DFT results

## [Sb(C$_{6}$H$_{4}$O$_{7}$)(H$_{2}$O)$_{2}$]⁻(aq), roughly square pyramidal, singlet, ligand bound by 1 alcohol O and 2 carboxyl O; ligand, in any protonation state: citrate
B3LYP-D4/C-PCM with no outer waters results
bond distance d(O–H) for the H with the most positive atomic charge: 0.972 Å
E$_{ZPE}$: 405.2 kJ mol⁻¹
number of atoms directly bonded to the antimony atom: 5

## [CuF(H$_{2}$O)$_{5}$]²⁺ in aqueous solution, triplet state, octahedral geometry
B3LYP-D4/C-PCM with no outer waters results
bond distance d(O–H) for the H with the most positive atomic charge: 0.976 Å
E$_{ZPE}$: 338.4 kJ mol⁻¹
number of atoms directly bonded to the copper atom: 6

## [Fe(NH$_{2}$OH)$_{2}$(H$_{2}$O)$_{4}$]²⁺ in aqueous solution, octahedral, quintet, ligand bound by 1 O on N and 1 amine N, protonated at O on N and amine N; ligand, in any protonation state: hydroxylamine
B3LYP-D4/C-PCM with no outer waters results
bond distance d(O–H) for the H with the most positive atomic charge: 0.971 Å
E$_{ZPE}$: 482.4 kJ mol⁻¹
number of atoms directly bonded to the iron atom: 6

## [Pt(C$_{2}$O$_{4}$)(OH)(H$_{2}$O)]⁻(aq), square planar, singlet, ligand bound by 2 carboxyl O; ligand, in any protonation state: oxalate
B3LYP-D4/C-PCM with no outer waters results
bond distance d(O–H) for the H with the most positive atomic charge: 0.974 Å
E$_{ZPE}$: 171.0 kJ mol⁻¹
number of atoms directly bonded to the platinum atom: 4

## [Cr(H$_{2}$PO$_{4}$)$_{2}$(H$_{2}$O)$_{4}$]⁺(aq), octahedral, quartet, ligand bound by 2 phosphoryl O, protonated at phosphoryl O ×4; ligand, in any protonation state: phosphate
B3LYP-D4/C-PCM with no outer waters results
bond distance d(O–H) for the H with the most positive atomic charge: 0.973 Å
E$_{ZPE}$: 474.8 kJ mol⁻¹
number of atoms directly bonded to the chromium atom: 6